| formula | symmetry | system | method | result |
|---|---|---|---|---|
| TlYTe2 | R-3m | - | DD-RSH-CAM with spin-orbit coupling | calculated lowest direct band-to-band transition energy minus band gap in DD-RSH-CAM 0.86 eV |
| BrCl | Cmcm | no spin | r²SCAN+rVV10 | density 3.41 g/cm3; energy of cohesion 1.53 eV/atom |
| TaIrSi | Pnma | - | a learned potential, quasi-harmonic to first order, on a structure that the potential relaxed and DFT didn't | thermal expansion coefficient along the c axis at 300 K from a machine-learned potential 6.4 ppm/°C |
| Ca4NCl5 | C2/m | - | r²SCAN | enthalpy of formation -2.34 eV/atom |